Relaxed structures from a DFT study of these cases, among others:
- a bilayer of BiTeI (I-Bi-Te from the bottom) on BiTeI (Te-Bi-I from the bottom) in AbC AbC stacking; sites lettered from the bottom, anions in capitals
- a bilayer of BiTeI (I-Bi-Te from the bottom) on BiTeI (Te-Bi-I from the bottom) in AbC BcA stacking; sites lettered from the bottom, anions in capitals
- a bilayer of BiTeI (I-Bi-Te from the bottom) on BiTeI (Te-Bi-I from the bottom) midway between AbC AbC and AbC BcA stacking; sites lettered from the bottom, anions in capitals
- a bilayer of BiTeI (I-Bi-Te from the bottom) on BiTeI (Te-Bi-I from the bottom) in AbC CaB stacking; sites lettered from the bottom, anions in capitals
- a bilayer of BiTeI (I-Bi-Te from the bottom) on BiTeI (Te-Bi-I from the bottom) sliding from AbC AbC to AbC BcA stacking; sites lettered from the bottom, anions in capitals
- a bilayer of BiTeI (I-Bi-Te from the bottom) on BiTeI (Te-Bi-I from the bottom) with its upper layer shifted 1/6 of the cell's long diagonal from AbC CaB stacking; sites lettered from the bottom, anions in capitals
- a bilayer of BiTeI (I-Bi-Te from the bottom) on BiTeI (Te-Bi-I from the bottom) with its upper layer shifted 5/12 of the cell's long diagonal from AbC CaB stacking; sites lettered from the bottom, anions in capitals
- a bilayer of BiTeI (I-Bi-Te from the bottom) on BiTeI (Te-Bi-I from the bottom) with its upper layer shifted 7/12 of the cell's long diagonal from AbC CaB stacking; sites lettered from the bottom, anions in capitals

They can include metastable forms, forms that only their symmetry keeps from distorting, and reference structures, such as a clean host or a free molecule. Many lattices were held, and may come from another functional.

A free-standing sheet (2 Bi, 2 I and 2 Te atoms), relaxed in r2SCAN+rVV10:
6
Lattice="3.7691 -2.1761 0 3.7691 2.1761 0 0 0 25" pbc="T T F"
Te 0 0 6.671
Bi 2.513 0 8.386
I 5.025 0 10.466
I 5.025 0 14.534
Bi 0 0 16.614
Te 2.513 0 18.329

A free-standing sheet (2 Bi, 2 I and 2 Te atoms), relaxed in r2SCAN+rVV10 with the layers' lateral shift held:
6
Lattice="3.7691 -2.1761 0 3.7691 2.1761 0 0 0 25" pbc="T T F"
Te 0.004 0 6.819
Bi 2.524 0 8.533
I 5.011 0 10.613
I 6.297 0 14.387
Bi 1.246 0 16.467
Te 3.765 0 18.181

A free-standing sheet (2 Bi, 2 I and 2 Te atoms), relaxed in r2SCAN+rVV10:
6
Lattice="3.7691 -2.1761 0 3.7691 2.1761 0 0 0 25" pbc="T T F"
Te 0 0 7.029
Bi 2.513 0 8.743
I 5.025 0 10.823
I 0 0 14.177
Bi 2.513 0 16.257
Te 5.025 0 17.971

A free-standing sheet (2 Bi, 2 I and 2 Te atoms), relaxed in r2SCAN+rVV10 with the layers' lateral shift held:
6
Lattice="3.7691 -2.1761 0 3.7691 2.1761 0 0 0 25" pbc="T T F"
Te 7.536 0 6.99
Bi 2.506 0 8.704
I 5.034 0 10.784
I 0.619 0 14.216
Bi 3.148 0 16.296
Te 5.655 0 18.01

A free-standing sheet (2 Bi, 2 I and 2 Te atoms), relaxed in r2SCAN+rVV10 with the layers' lateral shift held:
6
Lattice="3.7691 -2.1761 0 3.7691 2.1761 0 0 0 25" pbc="T T F"
Te 0 0 6.958
Bi 2.511 0 8.672
I 5.027 0 10.752
I 1.254 0 14.248
Bi 3.771 0 16.328
Te 6.282 0 18.042

A free-standing sheet (2 Bi, 2 I and 2 Te atoms), relaxed in r2SCAN+rVV10 with the layers' lateral shift held:
6
Lattice="3.7691 -2.1761 0 3.7691 2.1761 0 0 0 25" pbc="T T F"
Te 0.002 0 6.981
Bi 2.515 0 8.695
I 5.022 0 10.775
I 1.888 0 14.225
Bi 4.395 0 16.305
Te 6.908 0 18.019

A free-standing sheet (2 Bi, 2 I and 2 Te atoms), relaxed in r2SCAN+rVV10:
6
Lattice="3.7691 -2.1761 0 3.7691 2.1761 0 0 0 25" pbc="T T F"
Te 0 0 7.018
Bi 2.513 0 8.732
I 5.025 0 10.812
I 2.513 0 14.188
Bi 5.025 0 16.268
Te 0 0 17.982

A free-standing sheet (2 Bi, 2 I and 2 Te atoms), relaxed in r2SCAN+rVV10 with the layers' lateral shift held:
6
Lattice="3.7691 -2.1761 0 3.7691 2.1761 0 0 0 25" pbc="T T F"
Te 7.534 0 6.816
Bi 2.504 0 8.531
I 5.039 0 10.611
I 3.756 0 14.389
Bi 6.291 0 16.469
Te 1.261 0 18.184

A free-standing sheet (2 Bi, 2 I and 2 Te atoms), relaxed in rev-vdW-DF2:
6
Lattice="3.7705 -2.1769 0 3.7705 2.1769 0 0 0 25" pbc="T T F"
Te 0 0 6.681
Bi 2.514 0 8.416
I 5.027 0 10.508
I 5.027 0 14.492
Bi 0 0 16.584
Te 2.514 0 18.319

A free-standing sheet (2 Bi, 2 I and 2 Te atoms), relaxed in rev-vdW-DF2 with the layers' lateral shift held:
6
Lattice="3.7705 -2.1769 0 3.7705 2.1769 0 0 0 25" pbc="T T F"
Te 0.004 0 6.822
Bi 2.525 0 8.556
I 5.011 0 10.649
I 6.3 0 14.351
Bi 1.245 0 16.444
Te 3.766 0 18.178

A free-standing sheet (2 Bi, 2 I and 2 Te atoms), relaxed in rev-vdW-DF2:
6
Lattice="3.7705 -2.1769 0 3.7705 2.1769 0 0 0 25" pbc="T T F"
Te 0 0 7.038
Bi 2.514 0 8.773
I 5.027 0 10.864
I 0 0 14.136
Bi 2.514 0 16.227
Te 5.027 0 17.962

A free-standing sheet (2 Bi, 2 I and 2 Te atoms), relaxed in rev-vdW-DF2 with the layers' lateral shift held:
6
Lattice="3.7705 -2.1769 0 3.7705 2.1769 0 0 0 25" pbc="T T F"
Te 7.539 0 6.998
Bi 2.506 0 8.733
I 5.037 0 10.825
I 0.619 0 14.175
Bi 3.149 0 16.267
Te 5.658 0 18.002

A free-standing sheet (2 Bi, 2 I and 2 Te atoms), relaxed in rev-vdW-DF2 with the layers' lateral shift held:
6
Lattice="3.7705 -2.1769 0 3.7705 2.1769 0 0 0 25" pbc="T T F"
Te 0 0 6.961
Bi 2.511 0 8.696
I 5.029 0 10.787
I 1.255 0 14.213
Bi 3.773 0 16.304
Te 6.284 0 18.039

A free-standing sheet (2 Bi, 2 I and 2 Te atoms), relaxed in rev-vdW-DF2 with the layers' lateral shift held:
6
Lattice="3.7705 -2.1769 0 3.7705 2.1769 0 0 0 25" pbc="T T F"
Te 0.002 0 6.987
Bi 2.515 0 8.722
I 5.023 0 10.814
I 1.889 0 14.186
Bi 4.397 0 16.278
Te 6.91 0 18.013

A free-standing sheet (2 Bi, 2 I and 2 Te atoms), relaxed in rev-vdW-DF2:
6
Lattice="3.7705 -2.1769 0 3.7705 2.1769 0 0 0 25" pbc="T T F"
Te 0 0 7.02
Bi 2.514 0 8.755
I 5.027 0 10.846
I 2.514 0 14.154
Bi 5.027 0 16.245
Te 0 0 17.98

A free-standing sheet (2 Bi, 2 I and 2 Te atoms), relaxed in rev-vdW-DF2 with the layers' lateral shift held:
6
Lattice="3.7705 -2.1769 0 3.7705 2.1769 0 0 0 25" pbc="T T F"
Te 7.536 0 6.817
Bi 2.504 0 8.552
I 5.042 0 10.644
I 3.756 0 14.356
Bi 6.294 0 16.448
Te 1.261 0 18.183

A free-standing sheet (2 Bi, 2 I and 2 Te atoms), relaxed in optB86b-vdW:
6
Lattice="3.7591 -2.1703 0 3.7591 2.1703 0 0 0 25" pbc="T T F"
Te 0 0 6.68
Bi 2.506 0 8.419
I 5.012 0 10.512
I 5.012 0 14.488
Bi 0 0 16.581
Te 2.506 0 18.32

A free-standing sheet (2 Bi, 2 I and 2 Te atoms), relaxed in optB86b-vdW with the layers' lateral shift held:
6
Lattice="3.7591 -2.1703 0 3.7591 2.1703 0 0 0 25" pbc="T T F"
Te 0.005 0 6.82
Bi 2.518 0 8.559
I 4.996 0 10.652
I 6.282 0 14.348
Bi 1.241 0 16.441
Te 3.754 0 18.18

A free-standing sheet (2 Bi, 2 I and 2 Te atoms), relaxed in optB86b-vdW:
6
Lattice="3.7591 -2.1703 0 3.7591 2.1703 0 0 0 25" pbc="T T F"
Te 0 0 7.032
Bi 2.506 0 8.77
I 5.012 0 10.862
I 0 0 14.138
Bi 2.506 0 16.23
Te 5.012 0 17.968

A free-standing sheet (2 Bi, 2 I and 2 Te atoms), relaxed in optB86b-vdW with the layers' lateral shift held:
6
Lattice="3.7591 -2.1703 0 3.7591 2.1703 0 0 0 25" pbc="T T F"
Te 7.516 0 6.993
Bi 2.499 0 8.731
I 5.021 0 10.824
I 0.617 0 14.176
Bi 3.14 0 16.269
Te 5.641 0 18.007

A free-standing sheet (2 Bi, 2 I and 2 Te atoms), relaxed in optB86b-vdW with the layers' lateral shift held:
6
Lattice="3.7591 -2.1703 0 3.7591 2.1703 0 0 0 25" pbc="T T F"
Te 0 0 6.957
Bi 2.504 0 8.695
I 5.014 0 10.788
I 1.251 0 14.212
Bi 3.761 0 16.305
Te 6.265 0 18.043

A free-standing sheet (2 Bi, 2 I and 2 Te atoms), relaxed in optB86b-vdW with the layers' lateral shift held:
6
Lattice="3.7591 -2.1703 0 3.7591 2.1703 0 0 0 25" pbc="T T F"
Te 0.002 0 6.981
Bi 2.508 0 8.72
I 5.008 0 10.813
I 1.884 0 14.187
Bi 4.384 0 16.28
Te 6.89 0 18.019

A free-standing sheet (2 Bi, 2 I and 2 Te atoms), relaxed in optB86b-vdW:
6
Lattice="3.7591 -2.1703 0 3.7591 2.1703 0 0 0 25" pbc="T T F"
Te 0 0 7.015
Bi 2.506 0 8.753
I 5.012 0 10.846
I 2.506 0 14.154
Bi 5.012 0 16.247
Te 0 0 17.985

A free-standing sheet (2 Bi, 2 I and 2 Te atoms), relaxed in optB86b-vdW with the layers' lateral shift held:
6
Lattice="3.7591 -2.1703 0 3.7591 2.1703 0 0 0 25" pbc="T T F"
Te 7.513 0 6.816
Bi 2.496 0 8.555
I 5.027 0 10.649
I 3.744 0 14.351
Bi 6.275 0 16.445
Te 1.258 0 18.184

A free-standing sheet (2 Bi, 2 I and 2 Te atoms), relaxed in LDA:
6
Lattice="3.7077 -2.1406 0 3.7077 2.1406 0 0 0 25" pbc="T T F"
Te 0 0 6.814
Bi 2.472 0 8.528
I 4.944 0 10.579
I 4.944 0 14.421
Bi 0 0 16.472
Te 2.472 0 18.186

A free-standing sheet (2 Bi, 2 I and 2 Te atoms), relaxed in LDA with the layers' lateral shift held:
6
Lattice="3.7077 -2.1406 0 3.7077 2.1406 0 0 0 25" pbc="T T F"
Te 0.003 0 6.946
Bi 2.481 0 8.66
I 4.932 0 10.712
I 6.191 0 14.288
Bi 1.227 0 16.34
Te 3.705 0 18.054

A free-standing sheet (2 Bi, 2 I and 2 Te atoms), relaxed in LDA:
6
Lattice="3.7077 -2.1406 0 3.7077 2.1406 0 0 0 25" pbc="T T F"
Te 0 0 7.185
Bi 2.472 0 8.899
I 4.944 0 10.952
I 0 0 14.048
Bi 2.472 0 16.101
Te 4.944 0 17.815

A free-standing sheet (2 Bi, 2 I and 2 Te atoms), relaxed in LDA with the layers' lateral shift held:
6
Lattice="3.7077 -2.1406 0 3.7077 2.1406 0 0 0 25" pbc="T T F"
Te 7.414 0 7.141
Bi 2.464 0 8.855
I 4.953 0 10.908
I 0.608 0 14.092
Bi 3.098 0 16.145
Te 5.563 0 17.859

A free-standing sheet (2 Bi, 2 I and 2 Te atoms), relaxed in LDA with the layers' lateral shift held:
6
Lattice="3.7077 -2.1406 0 3.7077 2.1406 0 0 0 25" pbc="T T F"
Te 0 0 7.101
Bi 2.469 0 8.815
I 4.947 0 10.868
I 1.233 0 14.132
Bi 3.711 0 16.185
Te 6.179 0 17.899

A free-standing sheet (2 Bi, 2 I and 2 Te atoms), relaxed in LDA with the layers' lateral shift held:
6
Lattice="3.7077 -2.1406 0 3.7077 2.1406 0 0 0 25" pbc="T T F"
Te 0.002 0 7.127
Bi 2.473 0 8.842
I 4.94 0 10.894
I 1.857 0 14.106
Bi 4.324 0 16.158
Te 6.795 0 17.873

A free-standing sheet (2 Bi, 2 I and 2 Te atoms), relaxed in LDA:
6
Lattice="3.7077 -2.1406 0 3.7077 2.1406 0 0 0 25" pbc="T T F"
Te 0 0 7.163
Bi 2.472 0 8.878
I 4.944 0 10.93
I 2.472 0 14.07
Bi 4.944 0 16.122
Te 0 0 17.837

A free-standing sheet (2 Bi, 2 I and 2 Te atoms), relaxed in LDA with the layers' lateral shift held:
6
Lattice="3.7077 -2.1406 0 3.7077 2.1406 0 0 0 25" pbc="T T F"
Te 7.413 0 6.942
Bi 2.466 0 8.656
I 4.953 0 10.708
I 3.699 0 14.292
Bi 6.186 0 16.344
Te 1.239 0 18.058

A free-standing sheet (2 Bi, 2 I and 2 Te atoms), relaxed in r2SCAN+rVV10 with the layers' lateral shift held:
6
Lattice="3.7691 -2.1761 0 3.7691 2.1761 0 0 0 25" pbc="T T F"
Te 3.769 2.172 6.894
Bi 2.511 -0.01 8.608
I 5.027 0.015 10.689
I 1.254 0.529 14.311
Bi 3.771 0.554 16.392
Te 6.282 0.549 18.106
